DFT results

Fe5Co4Ni (P4/m), (110) surface, 8.8 Å film
functional: GGA-PBEsol
density of states N(E) averaged over approximately EF ± 0.2 eV: 0.881 states/eV per atom
spin polarization around the Fermi energy: -68.11 %
largest on-site spin moment: 2.986 μB

tetragonal Ca₂Rh (I4/mcm)
functional: TM
density of states N(E) averaged over approximately EF ± 0.2 eV: 0.589 states/eV per atom

tetragonal BaMg₂AgSi(1 0 0) (I4mm), 4.5 Å thick film
functional: vdW-DF2
density of states N(E) averaged over approximately EF ± 0.2 eV: 0.565 states/eV per atom

Hf2Nb3C2N3 (C2/m)
functional: r²SCAN
density of states N(E) averaged over approximately EF ± 0.2 eV: 0.342 states/eV per atom

NbV₆Mo₂, (001) surface slab, around 9 Å in thickness, indices relative to the ordered structure's axes, outermost V exchanged for Cr
functional: GGA-PBEsol
density of states N(E) averaged over approximately EF ± 0.2 eV: 1.202 states/eV per atom

monoclinic Zr₃CoBi (P2₁/m)
functional: r2SCAN+rVV10
density of states N(E) averaged over approximately EF ± 0.2 eV: 0.778 states/eV per atom

Zr3RhCo2Ga3 (P-62m), (10-10) surface, 18.0 Å film
functional: HSEsol
density of states N(E) averaged over approximately EF ± 0.2 eV: 0.507 states/eV per atom

monoclinic AgCu₉(0 1 0) (C2/m), 3.6 Å thick film
functional: HISS
density of states N(E) averaged over approximately EF ± 0.2 eV: 0.262 states/eV per atom